r²SCAN predicts that an O atom (bonded to 1 Ga and 3 Zn; 3.66 Å from the defect) at an O vacancy (charge +2; the missing O was bonded to 1 Ga and 3 Zn; nearest metals Zn at 2.2 Å, Ga at 2.3 Å, Zn at 2.5 Å, Zn at 2.6 Å and Ga at 3.1 Å) in amorphous In-Ga-Zn-O (In:Ga:Zn = 1:3:6) (remark: not checked against measurements; a learned potential made the glass; includes a lasting rearrangement of the glass; without the cell's charged background, about 0.2 eV higher per unit of positive charge; with the core hole its sign may differ) has an initial-state O 1s binding-energy shift (relative to its element's mean in the defect-free film) of 0.80 eV and an initial-state O 1s binding-energy shift (relative to the same atom without the defect) of 0.14 eV.
r²SCAN predicts that an O atom (bonded to 3 In; 1.50 Å from the defect) at an O vacancy holding two H (charge +2; as one H on metal and a hydroxyl; the missing O was bonded to 4 In; nearest metals In at 2.2 Å, In at 2.2 Å, In at 2.2 Å, In at 2.7 Å and In at 3.8 Å) in amorphous indium-gallium oxide (3:1 In:Ga) (remark: not checked against measurements; a learned potential made the glass; without the cell's charged background, about 0.2 eV higher per unit of positive charge; with the core hole its sign may differ) has an initial-state O 1s binding-energy shift (relative to its element's mean in the defect-free film) of 0.35 eV and an initial-state O 1s binding-energy shift (relative to the same atom without the defect) of 0.76 eV.
r²SCAN gives an O atom (bonded to 1 In and 2 Ga; 3.38 Å from the defect) at interstitial H (charge -1; as a hydroxyl; nearest metals Ga at 2.3 Å, In at 2.7 Å, In at 2.8 Å, In at 3.1 Å and Ga at 3.2 Å) in amorphous In-Ga-Zn-O (In:Ga:Zn = 2:3:1) (remark: not checked against measurements; a learned potential made the glass; it may ionize in a larger cell; metals trap two of the electrons, and in HSE06 such forms are almost never as stable as charge +1; without the cell's charged background, about 0.2 eV higher per unit of positive charge; with the core hole its sign may differ) an initial-state O 1s binding-energy shift (relative to its element's mean in the defect-free film) of -0.54 eV and an initial-state O 1s binding-energy shift (relative to the same atom without the defect) of -0.01 eV.
r²SCAN predicts that an O atom (bonded to 1 In, 1 Ga and 1 Zn; 3.35 Å from the defect) at an O vacancy with one H 2.5 Å away (charge -1; as H on metal; the missing O was bonded to 2 In and 2 Zn; the metals nearest to the vacant site are In at 1.7 Å, Zn at 1.8 Å, In at 2.1 Å, Zn at 2.3 Å and Ga at 3.4 Å) in a-InGaZnO4 at a low density of 5.24 g/cm³ (remark: not checked against measurements; a learned potential made the glass; it may ionize in a larger cell; metals trap two of the electrons, and in HSE06 such forms are almost never as stable as charge +1; without the cell's charged background, about 0.2 eV higher per unit of positive charge; with the core hole its sign may differ) has an initial-state O 1s binding-energy shift (relative to its element's mean in the defect-free film) of -0.48 eV and an initial-state O 1s binding-energy shift (relative to the same atom without the defect) of -0.07 eV.